Calculated properties

* amorphous SiO2 film surface with an areal OH density of 4.1/nm², reaction Ru(C6H6)(chd) → Ru(C6H6)* + chd (Ru(C6H6)(chd) = (benzene)(1,3-cyclohexadiene)ruthenium) at a full inhibitor layer of bis(dimethylamino)dimethylsilane (bound by SiMe2(NMe2)2 + H* → SiC4H12N* + C2H7N; 2.1 per nm²), 1.45 nm² cell, gas at 10 Pa: transition-state theory on rev-vdW-DF2//r2SCAN+rVV10 (remark: not checked against measurements; from a constrained structure, not a true saddle; includes a rearrangement of the surface; one patch of a glass that a learned potential made; the constraint may raise the top; the products lie above the transition state; the slab has a lower form; with estimated vibrations) log10 of the net rate per site in s⁻¹, ignoring competing reactions (150 °C) -37.9, log10 of the net rate per site in s⁻¹, ignoring competing reactions (250 °C) -30.2, log10 of the net rate per site in s⁻¹, ignoring competing reactions (350 °C) -25.3